{"compound": "Ni₂V", "system": "(010) surface slab, ≈7-Å-thick layer", "method": "PBE", "a [Å]": 2.536, "length of lattice vector b [Å]": 7.613, "mean nearest-neighbour distance [Å]": 2.480, "distance between the outermost atomic planes [Å]": 5.343}